Calculated properties

Y,V-codoped polar orthorhombic HfO2 (Pca2₁) with 3.12% Y and 3.12% V on the cation sites, stress-free, one quasi-random Hf30YVO64 cell, lowest unconstrained path found for polarization reversal in 32 formula units
functional: r²SCAN+rVV10
remark: not checked against measurements; the saddle is unconfirmed
energy barrier for polarization reversal: 46.4 meV per formula unit

ScAl [Pm-3m], Mn migration by the vacancy mechanism, on Al's site, paired with a vacancy of Al
functional: RPBE on r²SCAN geometries
remark: not checked against measurements; the whole cell distorts, so it may depend on the cell's size; an upper bound; activation energies built on it missed their lab check
Em (3D): 2.46 eV
maximum saddle-point energy of the dopant-moving jumps, with the lowest dopant–vacancy pair as zero: 1.41 eV